Simulation summary

| Crystal | Space group | System | Functional | Volume [Å³ per atom] |
|---|---|---|---|---|
| Heusler TaNi2Al | - | - | HSE06 hybrid DFT | 13.1 |
| Pd4TeS | P-6m2 | 1 + 1 superlattice | r2SCAN+rVV10 | 17.6 |